- CePbIn2O6 in R32: SevenNet-0 (machine-learned potential) (remark: without LO-TO splitting) highest optical phonon frequency at Γ 590 cm^-1